Simulation summary

low-density amorphous structure of InGaZnO₄ at 5.53 grams per cubic centimetre, Ga atom (neighbours O at 1.80, 1.81 and 1.82 Å; nearest metal Zn at 2.96 Å; 1.92 Å from the defect) at an O vacancy (charge +1; the missing O was bonded to 2 In, 1 Ga and 1 Zn; nearest metals Zn at 1.7 Å, Ga at 1.9 Å, In at 2.3 Å, In at 2.7 Å and Zn at 3.8 Å) by DFT-r2SCAN (remark: a learned potential made the glass; this form is never the stable one in HSE06) -> N_s↑ − N_s↓ in the atom's PAW sphere 0.009 electrons, p component of the local spin magnetization in the PAW sphere 0.030 electrons, local d spin magnetization in the PAW sphere 0.014 electrons